Relaxed structures from a DFT study of interstitial O near the interface of Al2O3 on 4H-SiC(0001)

They can include metastable forms and reference structures, such as a clean host or a free molecule. Learned potentials proposed many of the starting structures, and made any amorphous part.

A periodic cell (Al100C150H8O163Si150, charge -2), relaxed in HSE06:
571
Lattice="10.6706 11.0892 0 -11.5242 11.0892 0 0.2194 0.2714 24.2736" pbc="T T T"
C -3.355 11.889 0.122
C 7.751 11.876 0.11
C -0.774 3.083 0.238
C -3.786 3.742 0.222
C 4.252 4.434 0.172
C -4.61 6.659 0.234
C 0.426 8.227 0.213
C -5.517 9.627 0.242
C 5.573 9.628 0.197
C -1.205 14.227 0.173
C -4.244 14.832 0.224
C 3.855 15.54 0.185
C -5.061 17.747 0.244
C -0.008 19.292 0.207
C 0.08 0.097 0.298
C -7.65 7.547 0.271
C 3.408 7.532 0.305
C -2.434 8.92 0.273
C 2.582 10.5 0.287
C -0.378 11.186 0.28
C -6.367 12.598 0.335
C 4.745 12.613 0.323
C -9.296 13.38 0.337
C -2.868 19.994 0.275
C 1.279 5.234 0.386
C -1.639 5.983 0.441
C 1.789 13.448 0.362
C 0.876 16.354 0.388
C -2.091 17.07 0.448
C -8.493 10.436 0.468
Si -2.493 2.515 0.79
Si -6.359 6.204 0.763
Si 4.711 6.183 0.769
Si -4.212 8.409 0.812
Si 6.875 8.397 0.81
Si 9.006 10.678 0.836
Si -5.047 11.356 0.812
Si 6.054 11.355 0.8
Si 0.016 12.963 0.83
Si -2.918 13.626 0.764
Si -5.947 14.353 0.845
Si 5.175 14.366 0.846
Si 0.464 1.846 0.899
Si -3.369 5.45 0.909
Si 1.684 7.021 0.876
Si 3.908 9.221 0.919
Si -10.228 9.877 0.943
Si 0.867 9.913 0.893
Si -2.108 10.692 0.856
Si -3.82 16.529 0.912
Si 1.29 18.123 0.864
Si 2.625 4.032 0.979
Si -1.191 7.71 0.991
Si -7.162 9.202 0.993
Si -8.028 12.148 1.04
Si 3.057 12.179 0.989
Si 2.209 15.162 1.007
Si -0.817 15.837 1.048
Si -1.624 18.79 1.005
Si -0.398 4.742 1.069
C -2.501 2.519 2.728
C -6.363 6.232 2.715
C 4.723 6.226 2.713
C -4.193 8.437 2.737
C 6.896 8.439 2.728
C 9.025 10.669 2.748
C -5.059 11.393 2.742
C 6.039 11.39 2.726
C -2.927 13.619 2.716
C 0.492 1.809 2.793
C 2.607 4.016 2.841
C -3.367 5.472 2.798
C 1.74 6.971 2.784
C 3.884 9.213 2.792
C -10.205 9.919 2.825
C 0.912 9.931 2.784
C -2.079 10.673 2.76
C 3.043 12.158 2.834
C 0.057 12.901 2.75
C -5.935 14.361 2.76
C 5.173 14.363 2.756
C -3.805 16.56 2.799
C 1.33 18.072 2.782
C -0.386 4.743 2.9
C -1.22 7.711 2.851
C -7.198 9.198 2.853
C -8.053 12.157 2.881
C 2.19 15.121 2.855
C -0.808 15.84 2.885
C -1.65 18.796 2.859
Si -1.23 1.303 3.393
Si -2.106 4.234 3.436
Si -5.083 5.001 3.389
Si 3.035 5.755 3.409
Si -2.939 7.207 3.414
Si -5.908 7.946 3.389
Si 5.175 7.949 3.362
Si -8.911 8.695 3.441
Si 2.18 8.695 3.415
Si -0.803 9.447 3.417
Si -3.785 10.167 3.381
Si 7.314 10.165 3.372
Si -6.751 10.916 3.442
Si 4.34 10.918 3.414
Si -9.771 11.648 3.438
Si 1.321 11.658 3.407
Si -1.659 12.401 3.38
Si -4.635 13.125 3.361
Si 6.462 13.12 3.363
Si 3.483 13.886 3.436
Si 0.479 14.604 3.449
Si -2.531 15.327 3.426
Si -5.518 16.085 3.39
Si 2.62 16.857 3.418
Si -3.373 18.29 3.411
Si -1.237 20.529 3.438
Si 0.908 3.514 3.468
Si 0.053 6.482 3.466
Si -7.618 13.884 3.453
Si -0.363 17.573 3.46
C -1.23 1.302 5.298
C 0.91 3.512 5.345
C -2.094 4.246 5.324
C -5.079 5 5.291
C 3.038 5.743 5.308
C 0.054 6.474 5.342
C -2.939 7.211 5.308
C -5.916 7.946 5.295
C 5.172 7.95 5.273
C -8.912 8.69 5.33
C 2.185 8.69 5.308
C -0.801 9.442 5.306
C -3.788 10.166 5.285
C 7.309 10.166 5.276
C -6.769 10.912 5.325
C 4.325 10.912 5.301
C -9.77 11.647 5.325
C 1.329 11.651 5.3
C -1.655 12.396 5.288
C -4.643 13.126 5.277
C 6.453 13.122 5.275
C -7.625 13.876 5.335
C 3.475 13.872 5.32
C 0.483 14.601 5.33
C -2.519 15.338 5.316
C -5.509 16.089 5.291
C 2.617 16.837 5.314
C -0.368 17.566 5.339
C -3.37 18.3 5.304
C -1.235 20.529 5.322
Si 0.476 1.786 5.943
Si 2.617 4.017 5.946
Si -0.381 4.745 5.947
Si -3.371 5.489 5.926
Si -6.347 6.232 5.932
Si 4.746 6.232 5.922
Si 1.761 6.967 5.944
Si -1.233 7.714 5.929
Si -4.217 8.445 5.924
Si 6.875 8.444 5.913
Si -7.197 9.182 5.934
Si 3.896 9.183 5.918
Si 0.907 9.924 5.926
Si -2.086 10.67 5.913
Si 9.007 10.668 5.923
Si -5.062 11.401 5.917
Si 6.032 11.398 5.909
Si -8.057 12.143 5.935
Si 3.04 12.143 5.919
Si 0.05 12.877 5.929
Si -2.946 13.616 5.921
Si 8.15 13.613 5.927
Si -5.912 14.365 5.923
Si 5.185 14.364 5.918
Si 2.191 15.107 5.934
Si -0.806 15.835 5.939
Si -3.799 16.576 5.922
Si -1.662 18.8 5.931
Si 0.477 21.01 5.942
Si 1.336 18.057 5.953
C 0.48 1.784 7.826
C 2.615 4.012 7.831
C -0.38 4.743 7.83
C -3.362 5.494 7.809
C 4.747 6.231 7.812
C 1.76 6.956 7.829
C -1.231 7.715 7.805
C -4.223 8.446 7.811
C 6.872 8.444 7.801
C -7.204 9.183 7.827
C 3.891 9.182 7.813
C 0.911 9.913 7.81
C -2.087 10.668 7.8
C 9.006 10.668 7.807
C -5.073 11.396 7.801
C 6.021 11.393 7.795
C -8.06 12.142 7.816
C 3.039 12.141 7.802
C 0.056 12.872 7.813
C -2.95 13.616 7.812
C 8.145 13.615 7.816
C -5.91 14.367 7.811
C 5.187 14.366 7.806
C 2.19 15.1 7.821
C -0.805 15.832 7.822
C -3.789 16.582 7.805
C 4.323 17.319 7.82
C 1.334 18.045 7.835
C -1.66 18.801 7.807
C 0.481 21.001 7.824
Si -0.815 3.01 8.438
Si -1.658 5.995 8.445
Si 0.475 8.186 8.447
Si -2.517 8.942 8.436
Si 8.577 8.939 8.436
Si 2.612 10.42 8.444
Si -0.371 11.14 8.429
Si -3.379 11.887 8.434
Si 7.714 11.886 8.438
Si -6.345 12.638 8.424
Si 4.751 12.637 8.417
Si 1.767 13.372 8.44
Si -1.239 14.098 8.428
Si -7.195 15.593 8.442
Si 3.902 15.592 8.44
Si -2.085 17.082 8.442
Si -5.065 17.807 8.448
Si -0.802 22.229 8.439
Si 1.329 5.232 8.465
Si -4.637 6.72 8.455
Si 3.466 7.458 8.451
Si -5.496 9.675 8.46
Si 5.598 9.671 8.452
Si -8.487 10.421 8.455
Si -9.332 13.374 8.451
Si -4.21 14.873 8.457
Si 6.886 14.875 8.458
Si 0.903 16.319 8.461
Si 3.04 18.547 8.459
Si 0.046 19.274 8.453
C -0.829 2.993 10.315
C -1.642 6.01 10.315
C -4.634 6.715 10.337
C 3.455 7.452 10.346
C 0.483 8.171 10.338
C -2.523 8.946 10.31
C 8.57 8.944 10.311
C 2.611 10.43 10.345
C -0.366 11.123 10.311
C -3.4 11.878 10.326
C 7.691 11.879 10.331
C 4.75 12.648 10.286
C -6.348 12.65 10.291
C 1.773 13.375 10.347
C -1.251 14.081 10.304
C -7.195 15.586 10.336
C 3.902 15.584 10.334
C -2.07 17.096 10.313
C -5.061 17.802 10.329
C 0.052 19.259 10.343
C -0.798 22.213 10.32
C 1.324 5.212 10.372
C -5.506 9.671 10.363
C 5.587 9.664 10.355
C -8.489 10.432 10.354
C -9.328 13.378 10.359
C -4.2 14.892 10.375
C 6.895 14.895 10.376
C 0.898 16.3 10.367
C 3.029 18.542 10.352
Si 0.471 1.77 10.901
Si -0.417 4.73 10.945
Si 4.763 6.23 10.938
Si 3.88 9.174 10.946
Si 0.911 9.887 10.944
Si -2.096 10.661 10.9
Si 8.995 10.661 10.905
Si 3.064 12.158 10.944
Si 0.049 12.858 10.89
Si -2.962 13.596 10.89
Si 8.127 13.598 10.899
Si -5.903 14.361 10.924
Si 5.194 14.36 10.922
Si 2.199 15.097 10.94
Si -0.843 15.817 10.938
Si 4.336 17.318 10.941
Si 2.626 4.012 10.95
Si -3.315 5.556 11.034
Si 1.752 6.931 10.965
Si -1.24 7.731 10.955
Si -4.221 8.433 10.993
Si 6.873 8.429 10.99
Si -7.214 9.179 10.951
Si -5.115 11.402 10.971
Si 5.977 11.392 10.968
Si -8.035 12.161 10.953
Si -3.744 16.643 11.029
Si 1.323 18.019 10.963
Si -1.671 18.818 10.957
Si 0.48 20.976 10.951
H 0.491 1.728 12.376
H 4.738 6.206 12.428
H 0.073 12.817 12.364
H 4.307 17.287 12.431
O -0.547 4.649 12.525
O -2.019 10.729 12.531
O 9.063 10.732 12.537
O -3.069 13.509 12.549
O -0.977 15.731 12.517
O 2.787 4.023 12.63
O 1.834 6.887 12.624
O -1.347 7.902 12.605
O -4.18 8.305 12.588
O 6.906 8.297 12.587
O -7.309 9.275 12.592
O 3.772 9.264 12.593
O 0.9 9.685 12.585
O -5.328 11.494 12.606
O 5.758 11.451 12.598
O 3.208 12.242 12.617
O -7.892 12.25 12.623
O 8.013 13.522 12.56
O -5.918 14.274 12.595
O 5.179 14.271 12.592
O 2.353 15.101 12.618
O 1.395 17.972 12.621
O -1.787 18.989 12.607
O 0.461 20.776 12.591
O -3.116 5.735 12.656
O -3.555 16.824 12.65
Al -6.835 10.838 13.481
Al 4.263 10.829 13.473
Al 3.58 13.966 13.548
Al -2.992 7.433 13.555
Al -7.508 13.976 13.557
Al -3.431 18.506 13.55
Al -1.738 4.075 13.68
Al 2.015 8.483 13.667
Al -0.927 9.423 13.685
Al -4.622 13.387 13.714
Al 6.475 13.43 13.743
Al -2.157 15.139 13.673
Al 1.571 19.57 13.676
Al -1.378 20.508 13.695
Al -1.958 12.108 13.753
Al 9.129 12.12 13.755
Al 2.559 5.4 13.95
Al 2.131 16.486 13.932
O -1.187 13.673 14.148
O -0.776 2.598 14.157
O -0.607 11.104 14.394
O 10.461 11.099 14.408
O -3.789 14.82 14.544
O -3.368 3.766 14.571
O -2.39 8.897 14.613
O -8.384 10.127 14.554
O 2.731 10.13 14.576
O -3.565 12.086 14.592
O 7.523 12.102 14.602
O -6.419 12.984 14.629
O 4.697 12.997 14.617
O -2.84 19.97 14.618
O 3.922 4.357 14.747
O 2.892 7.067 14.716
O 3.501 15.445 14.719
O 2.464 18.146 14.7
O 0.484 8.767 14.759
Al -10.015 11.021 14.846
O 1.622 12.746 14.847
O 0.035 19.853 14.761
Al 1.103 11.03 14.858
O -9.527 12.743 14.866
O 0.835 15.611 14.936
O 1.256 4.545 14.955
Al 0.699 2.793 15.083
O -1.34 5.202 15.059
O -5.908 10.374 15.072
O 5.175 10.418 15.109
Al 0.297 13.858 15.059
O -1.768 16.272 15.05
O -3.474 6.82 15.229
O -3.902 17.876 15.233
Al -3.167 5.136 15.72
Al -3.61 16.175 15.696
Al -4.435 11.158 15.767
Al 6.684 11.16 15.787
Al 0.13 5.489 15.977
Al -7.254 9.587 16.016
Al 3.838 9.598 16.044
Al -0.29 16.551 15.96
Al -2.947 8.388 16.227
Al 4.299 12.464 16.241
Al -3.377 19.432 16.226
Al -6.805 12.522 16.283
Al -7.096 15.467 16.441
Al 4.003 15.462 16.408
Al 2.84 7.16 16.477
Al 2.416 18.235 16.462
O 0.974 6.893 16.6
Al 0.376 8.624 16.594
O -10.519 10.652 16.604
O 0.605 10.666 16.599
O -0.506 13.44 16.645
O 0.554 17.95 16.57
Al -0.036 19.678 16.605
O -0.113 2.422 16.675
O -5.294 15.432 16.697
O 5.784 15.445 16.726
O -6.575 7.987 16.819
O 4.53 8.007 16.842
O -8.798 8.87 16.758
O 2.31 8.873 16.806
O -3.732 10.011 16.892
O 7.383 9.991 16.899
O -7.613 11.114 16.91
O -5.13 12.468 16.857
O 5.952 12.452 16.875
O 3.488 11.099 16.989
O -1.383 8.47 17.147
O 3.613 13.847 17.142
O -1.816 19.469 17.139
O -7.506 13.876 17.201
O 2.818 16.594 17.229
O -2.256 5.087 17.317
O 3.239 5.54 17.258
O -2.687 16.056 17.295
Al 0.26 0.936 17.539
O 0.302 4.745 17.633
Al -0.145 12.004 17.59
O -0.089 15.775 17.608
O -3.809 7.462 17.707
Al -9.115 10.492 17.746
Al -4.618 14.012 17.665
Al 6.404 14.023 17.672
Al -1.46 14.605 17.742
O -4.255 18.502 17.717
Al -1.117 3.602 17.755
Al 1.951 10.416 17.833
O -2.939 13.632 18.022
O 8.072 13.688 17.998
Al -5.477 7.8 18.213
Al 5.616 7.769 18.232
O -9.653 12.177 18.345
Al -2.997 17.418 18.348
Al 1.84 5.217 18.407
Al -2.464 6.498 18.373
O 1.464 12.129 18.383
Al 1.456 16.216 18.391
O 9.667 11.34 18.52
O 0.595 9.095 18.621
O -1.366 11.189 18.578
Al 2.849 13.188 18.602
O 0.137 19.994 18.612
Al -3.997 10.301 18.689
Al 7.21 10.296 18.694
Al -8.28 13.237 18.7
O -5.564 9.49 18.897
O 5.618 9.461 18.933
Al -1.195 9.103 18.99
Al -1.59 19.846 18.976
O -8.374 9.884 19.145
O 2.28 3.607 19.197
O 1.934 14.619 19.197
O -0.647 2.816 19.326
O 2.785 9.929 19.278
O -0.877 13.704 19.26
O -5.323 14.507 19.26
O -1.264 7.252 19.415
Al -2.36 12.506 19.401
Al 8.729 12.574 19.401
O 5.753 14.552 19.35
O -1.757 18.1 19.398
O 5.281 6.443 19.534
O -5.709 6.456 19.498
O -4.094 11.878 19.506
O 6.955 11.89 19.543
O -6.962 12.252 19.53
O 4.188 12.271 19.49
O -2.911 9.297 19.61
O 8.311 9.29 19.607
O 1.337 17.507 19.596
O 1.693 6.504 19.657
Al 4.359 10.462 19.679
O -3.56 16.529 19.746
Al 1.457 19.407 19.738
O -2.946 5.523 19.778
Al 1.782 8.456 19.846
Al -6.857 10.389 19.765
Al -4.604 5.12 19.955
Al -5.208 16.118 19.998
Al 0.863 3.028 20.135
Al 0.565 14.004 20.192
O -7.571 8.257 20.493
Al 5.512 13.149 20.454
Al -5.676 13.204 20.47
O 3.321 8.139 20.702
Al -1.631 6.315 20.932
Al -2.291 17.226 20.912
Al -6.64 6.958 21.024
O -0.923 9.683 20.986
O 1.175 1.643 21.069
Al 4.38 6.895 21.09
O 1.091 12.502 21.076
O -1.212 20.477 21.054
O 0.592 4.388 21.172
O 9.209 11.985 21.163
O -1.91 12.201 21.207
O 0.293 15.386 21.196
Al -0.658 22.234 21.334
Al 1.501 5.918 21.447
Al 8.534 9.144 21.43
Al -2.64 9.188 21.423
O 4.507 10.337 21.448
O -9.56 10.528 21.385
O -6.817 14.149 21.42
Al 1.084 17.148 21.445
O 1.354 9.245 21.505
O -6.664 10.354 21.509
Al -0.361 11.348 21.488
O 4.014 13.688 21.6
O 3.044 16.658 21.609
O 1.054 19.096 21.599
O 3.342 5.547 21.669
O -2.798 7.393 21.72
O -3.323 18.467 21.674
O -4.629 5.127 21.789
O -0.048 6.949 21.751
O -5.331 7.86 21.847
O -4.32 13.37 21.779
O 6.837 13.41 21.77
O -5.106 16.265 21.819
O 5.672 7.866 21.89
O -0.803 17.609 21.875
Al -8.287 9.392 22.045
O -3.911 10.32 22
O 7.253 10.299 21.966
O -2.408 15.668 21.966
O -1.853 4.727 22.054
Al 3.008 9.379 22.073
Al 2.581 12.578 22.135
Al 7.869 11.968 22.346
Al -3.301 11.986 22.363
Al -9.336 12.059 22.413
Al -3.424 3.949 22.526
Al -0.032 8.64 22.518
Al 5.729 9.577 22.506
Al -3.968 14.985 22.524
Al -0.503 19.373 22.5
Al -4.194 6.776 22.573
Al -5.491 9.555 22.55
Al -7.613 15.132 22.571
Al 3.509 15.231 22.604
Al -4.685 17.864 22.586
Al -0.729 15.593 22.674
Al -0.257 4.255 22.755
O -1.78 9.151 23.148
O 2.78 11.016 23.067
O -0.037 11.305 23.146
O -11.015 11.623 23.141
O -8.837 13.713 23.136
O 3.504 8.126 23.185
O -7.411 8.267 23.164
O 2.216 13.945 23.19
O 0.881 16.441 23.242
O -2.196 20.187 23.158
O 1.216 5.269 23.253
O -8.299 10.876 23.316
H -6.25 12.852 23.517
H 4.933 12.887 23.503
H -1.366 6.31 23.627
H -1.867 17.403 23.634
